Calculated properties

With r2SCAN+rVV10, we obtain for a free-standing (100) film of 8 cation layers cut from tetragonal (P42/nmc) Hf0.5Zr0.5O2 (indexed on a 3.6 × 3.6 × 5.2 Å cell, Hf and Zr in alternate planes, 1×2 cell, bare) (remark: not checked against measurements; it may have no barrier to the lower form; only metastable) a d_7,8 (cation layers numbered from the higher-E_vac surface) of 1.367 Å.